compound; space group; method; result; expt.
Hf6RhBi2; P-62m; r2SCAN; "Bi 6p orbital occupancy per atom 3.6; occupied Bi 6p band center relative to the Fermi level -3.90 eV"; -
L12 NbZn3; -; r2SCAN; "absorption cross section per particle volume (C_abs/V) for a small sphere immersed in water, 400 to 700 nm 13 μm²/μm³; absorption cross section per particle volume (C_abs/V) for a small sphere immersed in water, 700 to 1350 nm 8.4 μm²/μm³"; -
MgCu5; R32; r2SCAN; "reflectivity (450 nm) 63 %; reflectivity (550 nm) 69 %; reflectivity (633 nm) 79 %; reflectivity (650 nm) 81 %"; -
Ti2PdAl8; P4/mmm; r2SCAN; "free-carrier plasma energy without interband screening 3.87 eV; lowest bare plasma energy over all polarisations 2.74 eV; energy of the lowest-lying plasmon 16.60 eV; solar absorptance α_s (opaque) 43 %; luminous transmittance T_lum for a 10 nm thin film 22 %; spectral width of the indefinite-permittivity range 0.00 eV"; -
MgP4O11 (magnesium ultraphosphate); P21/c; r2SCAN; "electric field gradient (EFG) V_zz at magnesium nuclei 0.53 ×10²¹ V/m²; quadrupole asymmetry parameter for magnesium 0.82; absolute value of the nuclear quadrupole coupling constant of magnesium 2.53 MHz; frequency of the uppermost Mg NQR line 0.688 MHz"; -
Sr2Pd4In3; Cmce; r2SCAN; product of resistivity and electron mean free path along the least favourable axis 22.5 ×10⁻¹⁶ Ω m²; -
NdMnGe; P4/nmm; r2SCAN; "Ge 4p orbital occupancy per atom 3.4; occupied Ge 4p band center relative to the Fermi level -2.55 eV"; -
Li4Ni5Co3O16; Cm; r2SCAN+U; net spin moment 0.0 μ_B/atom; -
Mg2AuIn; P4/mmm; r2SCAN; enthalpy of formation -0.4 eV atom⁻¹; -
KCuHfTeSe2; P21/m; r2SCAN+rVV10; "occupied Te 5s band center relative to the Fermi level -11.84 eV; Te 5p orbital occupancy per atom 4.7; occupied Te 5p band center relative to the Fermi level -3.29 eV; Se 4p orbital occupancy per atom 4.8; occupied Se 4p band center relative to the Fermi level -3.85 eV"; -
orthorhombic ruthenium sesquisilicide; -; r2SCAN; "conduction-band effective mass along c 0.52 m_e; effective electron mass in the b direction 2.4 m_e; m_e*[100] 3.6 m_e"; electron mass 3.9 m_e (orthorhombic, Hall mobility and Seebeck), electron mass 3.9 m_e (orthorhombic, derived from temperature dependence of transport, Hall mobility and Seebeck)
La2AgAuZn4; Amm2; r2SCAN; "color coordinate L* 83; a* coordinate in CIELAB color space -4; CIE 1976 b* coordinate 6; C* (CIELAB color) 8"; -
CaScIn2; P4/mmm; r2SCAN; "real part of the dielectric constant at a wavelength of 633 nm 2.1; ε_2 at 633 nm 21"; -
Hf2Ni2Rh4B; I4/mmm; r2SCAN; "ε_2^inter(0.5 eV) 26; ε_2^inter(0.75 eV) 22; ε_2^inter(1 eV) 14; ε_2^inter(1.25 eV) 21; ε_2^inter(1.5 eV) 30; ε_2^inter(2 eV) 28"; -
Fr2Pd3Te4; Fmmm; r2SCAN+rVV10 shifted to the HSE06 gap; "refractive index along the a axis at 589 nm 4.58; real part of the refractive index for E ∥ b at 589 nm 4.55; n (E ∥ c, λ = 589 nm) 4.17"; -
Ni2AsTe2; P63/mmc; r2SCAN+rVV10; "ε_2^inter(3 eV) 12; ε_2^inter(5 eV) 7.3"; -